* orthorhombic antipolar ZrO<sub>2</sub> (space group No. 61, Pbca) containing manganese on 9.38% of its cation sites and charge-balancing oxygen vacancies on 4.69% of its O sites, stress-free, one quasi-random Zr29Mn3O61 cell: r2SCAN+rVV10 mean Bader charge of Mn 1.53 e, mean Bader charge of Zr 2.68 e, mean Bader charge of O -1.35 e
* vacancy-compensated Mn-doped HfO<sub>2</sub> (monoclinic, P21/c) with 9.38% Mn on cation sites and 4.69% vacancies on O sites, stress-free, one quasi-random Hf29Mn3O61 cell: r2SCAN+rVV10 mean Bader charge of Mn 1.51 e, mean Bader charge of Hf 2.71 e, mean Bader charge of O -1.36 e
* vacancy-compensated Mn-doped Hf<sub>0.5</sub>Zr<sub>0.5</sub>O<sub>2</sub> (monoclinic, P21/c) with 9.38% Mn on cation sites and 4.69% vacancies on O sites, stress-free, one quasi-random Zr15Hf14Mn3O61 cell: r2SCAN+rVV10 mean Bader charge of Mn 1.52 e, mean Bader charge of Hf 2.71 e, mean Bader charge of Zr 2.68 e, mean Bader charge of O -1.35 e
* orthorhombic antipolar ZrO<sub>2</sub> (space group No. 61, Pbca) containing manganese on 3.12% of its cation sites and charge-balancing oxygen vacancies on 1.56% of its O sites, stress-free, one quasi-random Zr31MnO63 cell: r2SCAN+rVV10 mean Bader charge of Mn 1.51 e, mean Bader charge of Zr 2.69 e, mean Bader charge of O -1.35 e
* vacancy-compensated Mn-doped HfO<sub>2</sub> (monoclinic, P21/c) with 6.25% Mn on cation sites and 3.12% vacancies on O sites, stress-free, one quasi-random Hf30Mn2O62 cell: r2SCAN+rVV10 mean Bader charge of Mn 1.52 e, mean Bader charge of Hf 2.72 e, mean Bader charge of O -1.36 e